A neutral cobalt antisite on the silver site (Co_Ag) in Mo6CoAg (Pm-3) (supercell of 32 atoms) was studied in HSE12s (remark: doubtful), where its net spin moment of the cell equals 13.87 μB. a (100)-oriented SrAuGa2Sn surface (Imm2) (6.5-Å-thick slab) was studied in LDA, where its calculated band gap equals 0.0 eV. a (101)-oriented Ag9Cu surface (P4/m) (10.1-Å-thick slab) was studied in MEAM (force field), where its surface energy equals 1.0 J/m². Aluminum at the tin position (Al_Sn) (site 1 of 2) in Zr2TiSn2Se10 (P3m1) (site fraction 1/6) was studied in PBEsol+DMFT, where its largest lasting moment of a d shell in the paramagnet equals 0.047 μB and its largest instantaneous moment of a d shell equals 1.447 μB. Within PET-OMat-S (machine-learned potential), Y6Zn3Si2Ge (C2/m) is found to have a bulk modulus of 69 GPa. Within PBEsol, tungsten at the aluminum position (W_Al) in CuAl2O4 spinel (site fraction 1/16) is found to have a density of states within about 0.4 eV of the Fermi level of 0.450 states/eV per atom, a spin polarisation near the Fermi level of -65.35 %, a net spin moment of the cell of 5 μB and a largest spin moment on one atom of 0.505 μB. The (11-20) surface of SrPtZn (P63/mmc) (8.7 Å film) was studied in AM05 (remark: doubtful), where its density of states within about 0.2 eV of the Fermi level equals 0.378 states/eV per atom. a (11-20)-oriented Mo2Ru5 surface (R-3m) (5.4-Å-thick slab) was studied in PBEsol, where its density of states within about 0.2 eV of the Fermi level equals 1.215 states/eV per atom.